Task: estimate the r²SCAN result for Sr2In3Sn2 (space group C2/m).
Answer: mean Bader charge (Sr) 1.34 e, mean Bader charge (In) -0.27 e and mean Bader charge (Sn) -0.94 e

Q: What does r²SCAN give for Co2RuGa3 (space group P4/mmm)?
A: The mean Bader charge (Co) is -0.29 e, the mean Bader charge (Ru) is -0.63 e and the mean Bader charge (Ga) is 0.40 e.

Q: What does r²SCAN give for PbB2S4 (space group P2_1/c)?
A: The mean Bader charge (Pb) is 1.16 e, the mean Bader charge (B) is 1.64 e and the mean Bader charge (S) is -1.11 e.

Q: What does r²SCAN give for Ni5CuAl4 (space group P4/mmm)?
A: The mean Bader charge (Ni) is -1.51 e, the mean Bader charge (Cu) is -0.06 e and the mean Bader charge (Al) is 1.90 e.

Task: estimate the r²SCAN result for HfTiIrCu (space group F-43m).
Answer: mean Bader charge (Hf) 1.65 e, mean Bader charge (Ti) 1.44 e, mean Bader charge (Ir) -2.40 e and mean Bader charge (Cu) -0.69 e

Q: What does r²SCAN give for Sc5TaRu6 (space group Cmmm)?
A: The mean Bader charge (Sc) is 1.49 e, the mean Bader charge (Ta) is 1.16 e and the mean Bader charge (Ru) is -1.44 e.

Task: estimate the r²SCAN result for Rb2HPO4·2H2O (space group P21/c).
Answer: mean Bader charge (Rb) 0.90 e, mean Bader charge (H) 0.63 e, mean Bader charge (P) 3.85 e and mean Bader charge (O) -1.47 e

Task: estimate the r²SCAN result for CaAu2ZnAl2 (space group P-3m1).
Answer: mean Bader charge (Ca) 1.45 e, mean Bader charge (Au) -2.39 e, mean Bader charge (Zn) 0.18 e and mean Bader charge (Al) 1.57 e

Q: What does r²SCAN give for Y4GaSb (space group C2/c)?
A: The mean Bader charge (Y) is 1.14 e, the mean Bader charge (Ga) is -2.28 e and the mean Bader charge (Sb) is -2.28 e.

Task: estimate the r2SCAN+rVV10 result for NaBiCuBr5 (space group C2/c).
Answer: mean Bader charge (Na) 0.89 e, mean Bader charge (Bi) 1.49 e, mean Bader charge (Cu) 0.57 e and mean Bader charge (Br) -0.59 e

Q: What does r2SCAN+rVV10 give for RaCuS3 (space group P21)?
A: The mean Bader charge (Ra) is 1.54 e, the mean Bader charge (Cu) is 0.57 e and the mean Bader charge (S) is -0.70 e.

Task: estimate the r²SCAN result for La2CuGaS5 (space group Cmc2_1).
Answer: mean Bader charge (La) 1.91 e, mean Bader charge (Cu) 0.48 e, mean Bader charge (Ga) 1.31 e and mean Bader charge (S) -1.12 e

Task: estimate the r²SCAN result for Ba3Cu2Al7 (space group R-3m).
Answer: mean Bader charge (Ba) 1.03 e, mean Bader charge (Cu) -1.51 e and mean Bader charge (Al) -0.01 e

Task: estimate the r²SCAN result for Mg3AgGa12 (space group P4/mmm).
Answer: mean Bader charge (Mg) 1.58 e, mean Bader charge (Ag) -0.17 e and mean Bader charge (Ga) -0.38 e

Q: What does r2SCAN+rVV10 give for CsLaCuCl5 (space group C2/c)?
A: The mean Bader charge (Cs) is 0.88 e, the mean Bader charge (La) is 2.10 e, the mean Bader charge (Cu) is 0.68 e and the mean Bader charge (Cl) is -0.73 e.

Q: What does r²SCAN give for Mg2Pd3Ag (space group P4/mmm)?
A: The mean Bader charge (Mg) is 1.58 e, the mean Bader charge (Pd) is -1.07 e and the mean Bader charge (Ag) is 0.05 e.

Task: estimate the r2SCAN+rVV10 result for Sr2EuI6 (space group C2/m).
Answer: mean Bader charge (Sr) 1.54 e, mean Bader charge (Eu) 1.47 e and mean Bader charge (I) -0.76 e

Task: estimate the r²SCAN result for Sc4AuSiN (space group Cmcm).
Answer: mean Bader charge (Sc) 1.61 e, mean Bader charge (Au) -2.34 e, mean Bader charge (Si) -2.15 e and mean Bader charge (N) -1.95 e

Task: estimate the r²SCAN result for Ba4YCu3O9 (space group Pm-3n).
Answer: mean Bader charge (Ba) 1.54 e, mean Bader charge (Y) 2.16 e, mean Bader charge (Cu) 1.01 e and mean Bader charge (O) -1.26 e

Q: What does r²SCAN give for Ba3TiTa4O15 (space group Pc)?
A: The mean Bader charge (Ba) is 1.63 e, the mean Bader charge (Ti) is 2.33 e, the mean Bader charge (Ta) is 3.05 e and the mean Bader charge (O) is -1.29 e.

Task: estimate the r²SCAN result for La3Au4Ge2 (space group C2/m).
Answer: mean Bader charge (La) 1.68 e, mean Bader charge (Au) -0.96 e and mean Bader charge (Ge) -0.60 e

Q: What does r²SCAN give for Sc4GaN3 (space group P6_3/mmc)?
A: The mean Bader charge (Sc) is 1.75 e, the mean Bader charge (Ga) is -1.22 e and the mean Bader charge (N) is -1.92 e.

Q: What does r2SCAN+rVV10 give for Eu4P2I3 (space group P-3m1)?
A: The mean Bader charge (Eu) is 1.48 e, the mean Bader charge (P) is -1.85 e and the mean Bader charge (I) is -0.73 e.

Q: What does r²SCAN give for SrAu2F8 (space group I422)?
A: The mean Bader charge (Sr) is 1.76 e, the mean Bader charge (Au) is 1.56 e and the mean Bader charge (F) is -0.61 e.